ordered InSb0.25As0.75 (P-43m, No. 215), Sn(Sb) center, on 1 of 4 sublattice sites by PBE (remark: doubtful: it includes the strain energy of another functional's geometry) => substitution energy 0.88 eV
ordered Hf0.25Ti0.75O2 (Immm, No. 71), Nb(Ti) center (site 2 of 2), on 1 of 9 sublattice sites by PBEsol => substitution energy 1.38 eV
Cu2O (Pn-3m, No. 224), Mg(Cu) center, on 1 of 16 sublattice sites by r²SCAN => substitution energy -1.28 eV
ordered Sn0.2Si0.8C (P3m1, No. 156), B(C) center (site 3 of 5), on 1 of 20 sublattice sites by PET-OMAD-S (machine-learned potential) => substitution energy 1.71 eV
ordered Ge0.25Sn0.75O2 (Immm, No. 71), P(O) center (site 3 of 3), on 1 of 16 sublattice sites by r²SCAN => substitution energy 6.35 eV
ordered Sc0.6Al0.4N (C2/m, No. 12), Si(N) center (next to 4 Al and 2 Sc), on 1 of 15 sublattice sites by PBEsol => substitution energy 7.36 eV
InGa2AlO6 (R3, No. 146), Mg(Al) center, on 1 of 4 sublattice sites by PET-OMat-S (machine-learned potential) => substitution energy 1.89 eV
Hf3Ti3N4O6 (Amm2, No. 38), F(O) center (next to 1 Hf and 2 Ti), on 1 of 18 sublattice sites by r2SCAN+D3(BJ) (remark: doubtful: it includes the strain energy of another functional's geometry) => substitution energy 0.11 eV